Simulation summary

The reaction O-H* + (O)2SiH(NMe2)* → (O)3SiH* + HNMe2 (later ligand exchange; following O-H* + SiH(NMe2)3 → O-SiH(NMe2)2* + HNMe2 and then O-H* + O-SiH(NMe2)2* → (O)2SiH(NMe2)* + HNMe2; the grafted Si is bonded to two O of the surface) on amorphous SiO₂ surface bearing 4.1 OH groups per nm² (1.45 nm² surface cell) was studied in rev-vdW-DF2//r²SCAN+rVV10 (remark: r2SCAN+rVV10 missed its lab check on barriers; may be largely strain; one patch of a glass that a learned potential made), where its ΔE‡ equals 0.55 eV, its reverse activation energy from the adsorbed products equals 0.39 eV and its Ea,overall incl. desorption (largest energy increase from any state to a later one) equals 1.66 eV.
The etch step (*Si)2(*SiBr)SiBr + HCl(g) → (*Si)2SiBrCl + *SiHBr (HCl breaking the Si-Si dimer bond) on Si(100)-(2×1), with one Br on each dimer atom (1.18 nm² cell) was studied in RPBE//r²SCAN+rVV10 (remark: r2SCAN+rVV10 missed its lab check on barriers), where its activation energy from the adsorbed state equals 2.71 eV, its transition-state energy relative to the separated reactants equals 2.74 eV, its backward barrier equals 1.35 eV and its largest energy rise from any state to a later one on the reaction profile (overall barrier) equals 2.74 eV.